{"formula": "PbSc23Se24S24", "sg": "P1", "xc": "r2SCAN", "formation energy [eV atom⁻¹]": -1.63}
{"formula": "AgTi8P4S8", "sg": "R-3m", "xc": "r2SCAN", "formation energy [eV atom⁻¹]": -1.32}
{"formula": "Ba5SrO6", "sg": "C2/m", "xc": "r2SCAN", "formation energy [eV atom⁻¹]": -2.78}
{"formula": "Sc5Ni2Sb", "sg": "I4/mcm", "xc": "r2SCAN", "formation energy [eV atom⁻¹]": -0.57}
{"formula": "VW", "sg": "Pm-3m", "xc": "PBEsol", "formation energy [eV atom⁻¹]": -0.08}
{"formula": "NaLi2Al3Sb2Te2Br2", "sg": "P-4m2", "xc": "r2SCAN+rVV10", "formation energy [eV atom⁻¹]": -0.91}
{"formula": "CaCo2Si2", "sg": "Pnma", "xc": "r2SCAN", "formation energy [eV atom⁻¹]": -0.31}
{"formula": "Pt19Ag6Au5B4", "sg": "P1", "xc": "r2SCAN", "formation energy [eV atom⁻¹]": -0.12}
{"formula": "hafnium tungstate", "sg": "P-3m1", "xc": "r2SCAN+U", "formation energy [eV atom⁻¹]": -2.61}
{"formula": "CuAu2NbSe4", "sg": "P-42m", "xc": "r2SCAN+rVV10", "formation energy [eV atom⁻¹]": -0.41}
{"formula": "Rh3GaSb", "sg": "Pnma", "xc": "r2SCAN", "formation energy [eV atom⁻¹]": -0.44}
{"formula": "Cu2Al2SeS3", "sg": "C2", "xc": "r2SCAN", "formation energy [eV atom⁻¹]": -0.92}